Task: estimate the LAK on r2SCAN geometries result for a Zn atom (bonded to 4 O at 1.89 to 2.15 Å) in amorphous 5:1:3 indium-gallium-zinc oxide (defect-free, quenched sample 6) (remark: such values missed their lab check; a learned potential made the glass).
Answer: QCC C_Q for Zn-67 -24.7 MHz

Task: estimate the hybrid DFT (HSE06) result for Hf on Mg's site in Mg3CdTe4 [P-43m] (an ordered alloy).
Answer: maximum stable charge state 2 e and lowest stable charge state -1 e

Task: estimate the hybrid DFT (HSE06) result for a C dopant on an O site next to a Hf dopant on a Zr site (C_O–Hf_Zr) in monoclinic zirconium oxide (charge +1, spin 1/2, on the O site with 3 Zr at a mean 2.09 Å, about C1 symmetry, nucleus: O with 3 Zr at 2.05 to 2.15 Å, 2.75 Å from the atom with the most spin).
Answer: oxygen-17 hyperfine interaction tensor eigenvalue closest to zero -2.99 MHz, intermediate-magnitude principal value of the ¹⁷O hyperfine tensor -3.36 MHz, ¹⁷O HFC principal value Aii (greatest in magnitude) -14.6 MHz and core spin-polarisation contribution to A_iso(¹⁷O) 2.90 MHz

Q: What does B3LYP-D4/C-PCM give for the first transition state in the aqueous cleavage of the Si-O bond of Si(CH3)2-O in the ring Si(CH3)2O(SiH2O)3 (a cluster model of a low-k organosilicate) by acid hydrolysis with H3O⁺ (3 further explicit waters, etchant at 1 mol/L, associative path; at this point: Si-O forms and 2 H transfers)?
A: The distance between the central Si and the leaving O is 1.882 angstrom, the imag. freq. (abs. value) is 251 cm-1, the interatomic distance r(Si-O) for the developing bond is 2.162 angstrom and the forming bond–leaving group bond angle is 172 °.

Task: estimate the rev-vdW-DF2 result for the band of the antisymmetric C-H stretch of CH2 bonded to C and N (mixed with the C-H stretch of CH3 bonded to N; one mode per cell) at the reacting site before the step N-Hf(NH2)(NEtMe)2* + NH3 → N-Hf(NH2)2(NEtMe)* + HNEtMe (earlier: Hf(NEtMe)4 binds at N-H and loses NEtMe as HNEtMe, then NH3 replaces the grafted group's NEtMe with NH2, releasing HNEtMe) on β-Si3N4(0001) with 6.0 NH2 and 6.0 NH per nm² (1.5 nm² cell) (remark: such values missed their lab check in r2SCAN+rVV10).
Answer: wave number (harmonic) 2814 cm-1

Task: estimate the optB86b-vdW on r2SCAN geometries result for a Rh interstitial defect (Rh_i) in Ta5N6 [P6_3/mcm] (remark: not checked against measurements).
Answer: E_sol(Rh) vs. bulk Rh 3.96 eV

Q: What does r2SCAN ΔSCF on r2SCAN+rVV10 geometries give for a W atom (bonded to 5 Cl, and to 3 Cu of the surface) of intact adsorbed WCl5 on clean Cu(111) (coverage 1.14 per nm²) (remark: its lab check passed, but had no case like this; may be in another magnetic state; its calibration, in a metal, may not carry over; less sure for a transition metal in a compound)?
A: The EB(W 4f7/2) (EF = 0, calibrated to one experimental line) is 31.33 eV.

Task: estimate the hybrid DFT (HSE06) result for a Pd dopant on an Al site (Pd_Al) in ordered AlSb0.125As0.875 [F-43m] (an ordered alloy, on the 16e site with 3 As + 1 Sb neighbours at a mean 2.49 Å) (remark: a lower state may be missing).
Answer: luminescence band width at 300 K for capture of a hole by the defect with charge -1 0.25 eV

Task: estimate the r2SCAN-D4/SMD//B3LYP-D4 result for the oxidation of the Si–H bond in the silicon cluster model Si(SiH3)2(OH)–H by ClO⁻ in aqueous solution (3 further explicit waters, etchant at 1 mol/L, multistep oxidation) (remark: this method missed its lab check).
Answer: Gibbs free energy of the reactant complex relative to the separated reactants at 25 °C 12.0 kJ/mol, ΔG‡(TS1) vs. separated reactants (Si–O formation, 25 °C) 32.4 kJ/mol, free energy of the adduct intermediate relative to the isolated reactants at 25 °C 22.4 kJ/mol, relative Gibbs free energy of transition state 2 vs. separated reactants, H–O bond forming, Si–H and O–Cl bonds breaking, at 25 °C 28.5 kJ/mol and Gibbs energy ΔG of the post-reactive complex relative to the reactants at infinite separation (25 °C) -403.5 kJ/mol

Task: estimate the result of a mean-field microkinetic model on optB88-vdW//rev-vdW-DF2 (worse than guessing on published processes) for thermal ALD of Ir on Ir(111) from IrH(PF3)4, then O2 (doses: 10 Pa for 2 s then 100 Pa for 10 s, with 5 s purges) (remark: this model missed its lab check; no growth of Ir; that may be false, as this functional puts deposition too far uphill; not yet steady; the outcome rests on a by-product's vapour pressure, which is very unsure).
Answer: net Ir growth per cycle at 400 °C 0.076 atoms/nm²

Q: What does harmonic transition-state theory on r2SCAN+rVV10//rev-vdW-DF2 give for the decomposition of CH3CHCH3* into CH3CCH3* and H* over Ni/Si-terminated NiSi(010) (lattice constants ordered b < a < c) (remark: the same calculation in rev-vdW-DF2 missed its lab check on barriers)?
A: The log10 k_fwd (s⁻¹) at 200 °C is 2.3, the log10 k_fwd (s⁻¹) at 300 °C is 4.2, the log10 k_fwd (s⁻¹) at 400 °C is 5.6 and the log10 of the site-normalized backward rate constant in s⁻¹ at unit coverages, 300 °C is 2.7.

Task: estimate the DFT (r2SCAN) result for a Zn atom (bonded to 4 O; 2.48 Å from the defect) at an O vacancy holding two H (charge +2; as one H on metal and a hydroxyl; the missing O was bonded to 4 In; nearest metals In at 2.1 Å, In at 2.3 Å, In at 2.3 Å, In at 2.6 Å and Ga at 3.5 Å) in amorphous 3:1:2 indium-gallium-zinc oxide (remark: such values missed their lab check; a learned potential made the glass).
Answer: QCC C_Q for Zn-67 -21.0 MHz and electric field gradient asymmetry parameter 0.36